Computed values

Within r2SCAN, V4FeRu5 (space group P4/mmm) is found to have a bulk elastic modulus of 247 GPa.

VWB2 (space group Pmc2_1, orthorhombic) was studied in r2SCAN, where its bulk elastic modulus equals 327 GPa.